{"formula": "TiNbMo2", "sg": "Imm2", "xc": "DFT (PBEsol)", "volume [Å³ per atom]": 16}
{"formula": "SnSi3C2Ge2", "sg": "#25", "xc": "MACE-MPA-0 (machine-learned potential)", "remark": "doubtful: it relaxed to a cell whose proportions differ from the given one's by over 8%", "volume [Å³ per atom]": 17}